DFT results

[HISS] EuCdSn [P63mc], (10-10) surface, 4.2 Å film (remark: doubtful): DOS within ~0.2 eV of EF = 0.185 states/eV per atom
[r²SCAN] CaMgAgGa [F-43m], (110) surface, 7.3 Å film: DOS within ~0.2 eV of EF = 0.516 states/eV per atom
[HSE] (110) BaPdZnSb2 surface [P4/nmm, no. 129], 4.8-Å-thick slab (remark: doubtful): DOS within ~0.2 eV of EF = 0.524 states/eV per atom
[HSE] (100) Zr4PtGa surface [I422, no. 97], 13.3-Å-thick slab: DOS within ~0.2 eV of EF = 0.860 states/eV per atom
[HSE] MgSc2Ir, (110) film, about 9 Å thick (on the ordered crystal's own axes), with Co for the outermost Ir: DOS within ~0.2 eV of EF = 0.643 states/eV per atom
[r²SCAN] (110) Ca5Mg surface [P4/mmm, no. 123], 11.1-Å-thick slab (remark: doubtful): DOS within ~0.2 eV of EF = 1.025 states/eV per atom
[WC] (0001) Pt7Au2 surface [P-31m, no. 162], 13.7-Å-thick slab: DOS within ~0.2 eV of EF = 1.499 states/eV per atom
[LDA] Ti6GaN [R-3, no. 148]: DOS within ~0.2 eV of EF = 1.011 states/eV per atom